Calculations on Fe_B in cubic boron nitride (BN) [F-43m] (net charge: -2, number of unpaired electrons: 3) with HSE06 (remark: from a small supercell, whose images affect the defect strongly) yield an onsite force constant Φii of the iron atom along any direction of 28.7 eV/Å².